{"formula": "monoclinic zirconium oxide", "case": "(Ge_{Zr}–Si_{Zr}) defect complex, charge -1, spin 1/2, about C1 symmetry, nucleus: Zr with 7 O at 2.05 to 2.27 Å, 3.64 Å from the atom with the most spin", "xc": "r2SCAN on HSE06 geometries", "remark": "this charge is never the stable one", "quadrupole coupling eQVzz/h of ⁹¹Zr [MHz]": -20.1, "net spin on the atom (in its Voronoi cell) [electrons]": 0.009}